Calculated properties

We ran binary-encounter-Bethe (BEB) theory on G0W0 levels//ωB97X-D3(BJ) on gaseous LaOCl (name: chlorooxolanthanum) (remark: not checked against measurements) and found that its total ionisation cross section σ_ion for 10 eV electrons is 0.184 Å², its total ionisation cross section σ_ion for 12 eV electrons is 1.39 Å², its total ionisation cross section σ_ion for 15 eV electrons is 3.47 Å², its total ionisation cross section σ_ion for 20 eV electrons is 6.06 Å², its total ionisation cross section σ_ion for 30 eV electrons is 9.21 Å² and its total ionisation cross section σ_ion for 50 eV electrons is 11.8 Å².
When gaseous InCl(NH2) (name: amidochloroindium) is calculated with binary-encounter-Bethe (BEB) theory on G0W0 levels//ωB97X-D3(BJ) (remark: not checked against measurements), the total ionisation cross section σ_ion for 10 eV electrons is 0.157 Å², the total ionisation cross section σ_ion for 12 eV electrons is 0.768 Å², the total ionisation cross section σ_ion for 15 eV electrons is 2.34 Å², the total ionisation cross section σ_ion for 20 eV electrons is 4.75 Å², the total ionisation cross section σ_ion for 30 eV electrons is 7.82 Å² and the total ionisation cross section σ_ion for 50 eV electrons is 10.4 Å².
We ran binary-encounter-Bethe (BEB) theory on G0W0 levels//ωB97X-D3(BJ) on gaseous TeCl2 (name: tellurium dichloride) (remark: not checked against measurements) and found that its total ionisation cross section σ_ion for 10 eV electrons is 0.337 Å², its total ionisation cross section σ_ion for 12 eV electrons is 0.856 Å², its total ionisation cross section σ_ion for 15 eV electrons is 2.70 Å², its total ionisation cross section σ_ion for 20 eV electrons is 5.75 Å², its total ionisation cross section σ_ion for 30 eV electrons is 9.50 Å² and its total ionisation cross section σ_ion for 50 eV electrons is 12.0 Å².
We ran binary-encounter-Bethe (BEB) theory on G0W0 levels//ωB97X-D3(BJ) on gaseous Htriaz (name: 1,3-diisopropyltriazene) (remark: not checked against measurements) and found that its total ionisation cross section σ_ion for 10 eV electrons is 0.277 Å², its total ionisation cross section σ_ion for 12 eV electrons is 0.822 Å², its total ionisation cross section σ_ion for 15 eV electrons is 2.92 Å², its total ionisation cross section σ_ion for 20 eV electrons is 8.12 Å², its total ionisation cross section σ_ion for 30 eV electrons is 15.9 Å² and its total ionisation cross section σ_ion for 50 eV electrons is 22.5 Å².
We ran binary-encounter-Bethe (BEB) theory on G0W0 levels//ωB97X-D3(BJ) on gaseous MoO2F (name: fluorodioxomolybdenum) (remark: not checked against measurements) and found that its total ionisation cross section σ_ion for 10 eV electrons is 0.00714 Å², its total ionisation cross section σ_ion for 12 eV electrons is 0.116 Å², its total ionisation cross section σ_ion for 15 eV electrons is 0.628 Å², its total ionisation cross section σ_ion for 20 eV electrons is 2.29 Å², its total ionisation cross section σ_ion for 30 eV electrons is 4.83 Å² and its total ionisation cross section σ_ion for 50 eV electrons is 7.29 Å².
We ran binary-encounter-Bethe (BEB) theory on G0W0 levels//ωB97X-D3(BJ) on gaseous GeBrI3 (name: bromotriiodogermane) (remark: not checked against measurements) and found that its total ionisation cross section σ_ion for 10 eV electrons is 0.0367 Å², its total ionisation cross section σ_ion for 12 eV electrons is 2.34 Å², its total ionisation cross section σ_ion for 15 eV electrons is 7.02 Å², its total ionisation cross section σ_ion for 20 eV electrons is 13.2 Å², its total ionisation cross section σ_ion for 30 eV electrons is 20.2 Å² and its total ionisation cross section σ_ion for 50 eV electrons is 23.9 Å².
We ran binary-encounter-Bethe (BEB) theory on Hartree-Fock orbitals with an ωB97M-V threshold on gaseous CoMe(CO) (name: carbonyl(methyl)cobalt) (remark: not checked against measurements) and found that its total ionisation cross section σ_ion for 10 eV electrons is 0.153 Å², its total ionisation cross section σ_ion for 12 eV electrons is 0.578 Å², its total ionisation cross section σ_ion for 15 eV electrons is 1.38 Å² and its total ionisation cross section σ_ion for 20 eV electrons is 2.97 Å².
When gaseous MoCl5(SMe) (name: pentachloro(methanethiolato)molybdenum) is calculated with binary-encounter-Bethe (BEB) theory on G0W0 levels//ωB97X-D3(BJ) (remark: not checked against measurements; spin-contaminated), the total ionisation cross section σ_ion for 10 eV electrons is 0.0465 Å², the total ionisation cross section σ_ion for 12 eV electrons is 1.00 Å², the total ionisation cross section σ_ion for 15 eV electrons is 4.95 Å², the total ionisation cross section σ_ion for 20 eV electrons is 12.3 Å², the total ionisation cross section σ_ion for 30 eV electrons is 21.7 Å² and the total ionisation cross section σ_ion for 50 eV electrons is 28.7 Å².